Si-O hydrolysis step in acidic wet etching of SiO$_2$ (modeled by the Si(OSiH$_3$)F$_2$-OSiH$_3$ cluster) with aqueous H$_3$O⁺, with 3 extra explicit water molecules and 1 M etchant, via an associative route / PBE0-D3(BJ)/SMD//B3LYP-D4 (remark: this method missed its lab check; probably too high, as the hydronium must stay beside the bond) / ΔG(TS3, H transfer) vs. separated reactants at 25 °C 77.8 kJ mol⁻¹ / Gibbs free energy of the fourth intermediate (adduct) relative to the separated reactants at 25 °C 75.5 kJ mol⁻¹ / relative free energy ΔG of the adduct IM5 at 25 °C (separated reactants taken as zero) 72.9 kJ mol⁻¹ / ΔG(TS4) vs. separated reactants (Si–O cleavage, 25 °C) 80.3 kJ mol⁻¹ / G(product complex) − G(separated reactants) at 25 °C 51.6 kJ mol⁻¹
H$_3$O⁺-assisted cleavage of the Ge–O bond by HF in water for the GeCl$_2$(OH)-OGeH$_3$ cluster model of GeO$_2$, reactants plus 3 explicit H2O, preformed etchant complex conc. 1 M, associative mechanism / r2SCAN-D4/SMD//B3LYP-D4 (remark: this method missed its lab check; no saddle was found, so a constrained structure stands in for it) / Gibbs energy ΔG of the Ge–O bond-breaking transition state TS3 at 25 °C referenced to infinitely separated reactants 28.7 kJ mol⁻¹
Si-O bond breaking by HF(aq) together with H$_3$O⁺(aq) in a cluster model of HSQ (SiH$_3$-OSiH$_3$), reactants plus 3 explicit H2O, preformed etchant complex conc. 1 M, associative mechanism / ωB97M-V/C-PCM//B3LYP-D4 (remark: this method missed its lab check; no saddle was found, so a constrained structure stands in for it) / Gibbs energy ΔG of the Si–O bond-breaking transition state TS3 at 25 °C referenced to infinitely separated reactants 36.7 kJ mol⁻¹
aqueous cleavage of the Si-Si bond of SiH(OSiH3)2-SiH3 (a cluster model of silicon's native oxide) by water, pure water, 3 explicit water molecules added, via the associative pathway / PBE0-D3(BJ)/SMD//B3LYP-D4 (remark: this method missed its lab check; in ωB97M-V/SMD it lies below a neighboring minimum, so is no barrier from that side) / free energy of the third transition state (2 hydrogen transfers) relative to the isolated reactants at 25 °C 56.5 kJ mol⁻¹
Si–N bond cleavage by aqueous OH⁻ in the silicon nitride cluster model SiH(OH)$_2$-NHSiH$_3$, with 3 extra explicit water molecules and 1 M etchant, via an associative route / DLPNO-CCSD(T)/CBS//B3LYP-D4 plus ωB97M-V/SMD solvation (remark: this method missed its lab check; in ωB97M-V/SMD it lies below a neighboring minimum, so is no barrier from that side) / Gibbs energy ΔG of the Si–N bond-breaking transition state TS3 at 25 °C referenced to infinitely separated reactants 38.3 kJ mol⁻¹
the aqueous cleavage of the Si-H bond of SiH(SiH3)2-H (a cluster model of silicon) by OH⁻, 2 further explicit waters, etchant at 1 mol/L, associative path / ωB97M-V/SMD//B3LYP-D4 (remark: this method missed its lab check; in ωB97M-V/SMD it lies below a neighboring minimum, so is no barrier from that side) / ΔG(TS3, H transfer) vs. separated reactants at 25 °C 46.7 kJ mol⁻¹
aqueous Si-Ge scission with HF$_2$⁻ as the etching species (Si(OH)$_3$-GeH$_3$ cluster for SiGe), with 3 extra explicit water molecules and 1 M etchant, via an associative route / ωB97M-V/SMD//B3LYP-D4 (remark: this method missed its lab check; in ωB97M-V/SMD it lies below a neighboring minimum, so is no barrier from that side) / ΔG(TS3, H transfer) vs. separated reactants at 25 °C 15.0 kJ mol⁻¹
the aqueous cleavage of the Si-N bond of Si(NH2)2F-NHSiH3 (a cluster model of silicon nitride) by water, 2 further explicit waters, in pure water, associative path / ωB97M-V/C-PCM//B3LYP-D4 (remark: this method missed its lab check; in ωB97M-V/SMD it lies below a neighboring minimum, so is no barrier from that side) / ΔG(TS3, H transfer) vs. separated reactants at 25 °C 33.9 kJ mol⁻¹ / Gibbs free energy change at 25 °C from the separated reactants to transition state 4 (H-transfer step) 37.5 kJ mol⁻¹